First-principles data

r2SCAN-D4//ωB97X-D3(BJ) run on gaseous MoO(NMe2)2, name: bis(dimethylamido)oxomolybdenum finished: ΔE(singlet → triplet) excluding zero-point energy = 0.12 eV
PBE0-D3(BJ)//ωB97X-D3(BJ) run on gaseous ZrCl(OH)2⁻, singlet, anion of: chlorodihydroxozirconium finished: ΔE(singlet → triplet) excluding zero-point energy = 0.40 eV
B2GP-PLYP-D3(BJ)//ωB97X-D3(BJ) run on gaseous Ir(C2H4)2⁺, singlet, cation of: bis(ethylene)iridium (remark: a ground state's spin is unsure; the ion may have a lower form) finished: ΔE(singlet → triplet) excluding zero-point energy = 0.49 eV
B2GP-PLYP-D3(BJ)//ωB97X-D3(BJ) run on gaseous RhI4⁻, singlet, anion of: rhodium tetraiodide (remark: a ground state's spin is unsure) finished: ΔE(singlet → triplet) excluding zero-point energy = 0.33 eV